First-principles data

According to r²SCAN, the (010) surface of ScZrGa4 [Imm2] (13.1 Å film) has a density of states within about 0.2 eV of the Fermi level of 0.505 states/eV per atom.